First-principles data

HfLa6Sc2 (space group Immm); r2SCAN meta-GGA; theoretical density 6.354 g cm⁻³; ⟨dNN⟩ 3.443 Å; cell parameter a 4.963 Å; b-axis lattice constant 10.73 Å; length of lattice vector c 10.81 Å; mean nearest-neighbour (NN) distance of scandium for a coordination number of 12 3.585 Å
NiIn6 (space group P4/mmm); r2SCAN meta-GGA; theoretical density 7.613 g cm⁻³; mean nearest-neighbour (NN) distance of nickel for a coordination number of 8 2.712 Å
AsCr6N2P (space group I-42m); DFT (PBEsol) (remark: doubtful); theoretical density 7.003 g cm⁻³; ⟨dNN⟩ 2.012 Å; cell parameter a 5.205 Å; length of lattice vector c 7.805 Å; mean nearest-neighbour (NN) distance of arsenic for a coordination number of 8 2.509 Å; mean nearest-neighbour (NN) distance of phosphorus for a coordination number of 8 2.431 Å
CdHgSe2Te2Zn2 (space group Pm); DFT (PBEsol); theoretical density 6.317 g cm⁻³; ⟨dNN⟩ 2.557 Å; cell parameter a 7.093 Å; b-axis lattice constant 4.295 Å; length of lattice vector c 7.395 Å; conventional unit cell angle β 90.01 °
N4NbO4Ta3 (space group Cm); r2SCAN meta-GGA; theoretical density 7.742 g cm⁻³; ⟨dNN⟩ 1.944 Å; cell parameter a 13.07 Å; b-axis lattice constant 3.862 Å; length of lattice vector c 6.741 Å; conventional unit cell angle β 107.7 °
Sn3GeRuP4 (space group P1); HSE06 hybrid DFT; theoretical density 5.810 g cm⁻³; ⟨dNN⟩ 2.433 Å; cell parameter a 5.304 Å; b-axis lattice constant 6.005 Å; length of lattice vector c 6.661 Å; mean nearest-neighbour (NN) distance of germanium for a coordination number of 4 2.450 Å
B6Nb2W (space group R-3m); r2SCAN meta-GGA; theoretical density 8.833 g cm⁻³; ⟨dNN⟩ 1.962 Å; cell parameter a 5.319 Å; length of lattice vector c 10.00 Å; mean nearest-neighbour (NN) distance of niobium for a coordination number of 12 2.437 Å; mean nearest-neighbour (NN) distance of tungsten for a coordination number of 12 2.428 Å
In4SSe2Te (space group P2/m); HSE06+D3; theoretical density 5.209 g cm⁻³; ⟨dNN⟩ 2.623 Å; cell parameter a 7.016 Å; b-axis lattice constant 4.067 Å; length of lattice vector c 17.36 Å; conventional unit cell angle β 90.81 °